Simulation summary

Rh3Si4 (201) (Pnma, no. 62) by DFT (r2SCAN) -> workfunction 4.5 eV
Cu2PdTe6 (P-31m), (11-20) surface by r2SCAN+rVV10 -> workfunction 4.7 eV
ErAl2 (Fd-3m), (311) surface by DFT (r2SCAN) -> workfunction 3.7 eV
Sm2ErGa2 (201) (P4/mbm, no. 127) by DFT (r2SCAN) -> workfunction 3.5 eV
Zr2GeN (10-10) (P6_3/mmc, no. 194) by DFT (r2SCAN) -> surface formation energy 1.4 J/m2
Ga5As3Te3 (Cm, no. 8) by DFT (r2SCAN) -> mass density 5.45 g/cm^3, energy relative to competing phases 29 meV per atom, energy of cohesion 3.09 eV atom⁻¹
Ru7B3 (P63mc), dilute Cu solute by DFT (r2SCAN) -> ΔH_sol(Cu) 0.35 eV, enthalpy of solution of Cu at saturation 0.35 eV, lattice volume change per dissolved copper atom -1.9 Å³, ΔH_sol(saturation) − ΔH_sol(elemental reference) 0.00 eV
Ti6SiC4 (P6_3/mmc, no. 194) by DFT (r2SCAN) -> bulk modulus B 180 GPa